First-principles data

With DFT (r2SCAN), we obtain for CaCuIn3 (Pnma, no. 62) a density of 6.47 g/cc, a signed distance to the hull of all other phases (positive above) of 43 meV/atom, an E_coh of 2.97 eV atom⁻¹ and a density of states at the Fermi energy of 0.31 per eV per atom.
With r²SCAN+rVV10, we obtain for AgInSnS4 (Imma, no. 74) a density of 4.99 g/cc, a signed distance to the hull of all other phases (positive above) of -30 meV/atom and an E_coh of 3.66 eV atom⁻¹. Experiment gives AgInSnS4 (cubic, Fd-3m) a density of 4.91 g/cm³.
With DFT (r2SCAN), we obtain for In2TeS4 (I4/m, no. 87) a density of 4.31 g/cc, a signed distance to the hull of all other phases (positive above) of 45 meV/atom and an E_coh of 3.19 eV atom⁻¹.
Calculations on Mg5Se4S (R-3m, no. 166) with r²SCAN+rVV10 yield a density of 3.96 g/cc and an E_coh of 3.81 eV atom⁻¹.